Computed values

| Compound | Space group | Theory | Reflectance (450 nm) [%] | Reflectance (550 nm) [%] | Reflectance (633 nm) [%] | Reflectance (650 nm) [%] |
|---|---|---|---|---|---|---|
| Sr3CaAu6Sn4 | R-3m | r2SCAN | 58 | 58 | 56 | 55 |
| Hf2Rh3Zn | P-3m1 | r2SCAN | 39 | 38 | 45 | 47 |
| CaPd2Ag | P4/mmm | r2SCAN | 44 | 48 | 52 | 53 |
| Hf2MnPt | P4/mmm | r2SCAN | 53 | 53 | 51 | 50 |
| Y6C2Bi3 | I4/mmm | r2SCAN+rVV10 | 39 | 40 | 37 | 37 |
| Y3Ni4In4 | Immm | r2SCAN | 58 | 54 | 54 | 55 |
| Sr2CoScO6 | C2/m | r2SCAN+U | 18 | 26 | 26 | 26 |
| TaRh5Zn4 | P4/mmm | r2SCAN | 49 | 51 | 52 | 53 |
| SrIrSi3 | I4mm | r2SCAN | 43 | 55 | 63 | 64 |
| Rh3AgZn4 | P4/mmm | r2SCAN | 53 | 55 | 56 | 56 |
| Ba2AgZn4Si3 | P-4m2 | r2SCAN | 54 | 54 | 53 | 52 |
| TiIn2 | Cmmm | r2SCAN | 50 | 51 | 53 | 54 |
| Ir5Pt | P4/mmm | r2SCAN | 75 | 74 | 76 | 77 |
| Ca2TiPt7P3 | I-4m2 | r2SCAN | 50 | 52 | 53 | 54 |
| MgZr2C | R-3m | r2SCAN | 41 | 54 | 54 | 55 |
| Hf4C2O | C2/m | r2SCAN | 38 | 46 | 47 | 47 |
| BaLa5S6 | C2/m | r2SCAN+rVV10 | 16 | 18 | 40 | 48 |
| ScZrMo2C3 | Cm | r2SCAN | 46 | 49 | 51 | 51 |
| Cu4SnSb | F-43m | r2SCAN | 68 | 72 | 71 | 70 |
| IrZn2 | Pnma | r2SCAN | 51 | 52 | 50 | 50 |
| fcc ScH3 | - | r2SCAN | 49 | 50 | 51 | 52 |
| Y4PdSe3 | Cmmm | r2SCAN | 30 | 30 | 31 | 30 |
| PtTe | P42/mmc | r2SCAN+rVV10 | 50 | 50 | 46 | 45 |
| NbWSi | Pnma | r2SCAN | 52 | 53 | 54 | 54 |
| Sc2Rh2Zn | C2/c | r2SCAN | 52 | 50 | 51 | 51 |
| Sc2Rh5CuB2 | P4/mbm | r2SCAN | 51 | 52 | 55 | 55 |
| ScCoNi2C | P4/mmm | r2SCAN | 43 | 44 | 46 | 46 |
| MnCr2IrO8 | Cmmm | r2SCAN+U | 26 | 25 | 29 | 29 |
| AgInSn | P1 | r2SCAN | 75 | 76 | 75 | 76 |
| Pt2SnSb3 | Pm | r2SCAN | 57 | 53 | 51 | 51 |
| SrGaGe | P63/mmc | r2SCAN | 42 | 41 | 43 | 43 |
| W2Ni3Si | P63/mmc | r2SCAN | 53 | 55 | 57 | 57 |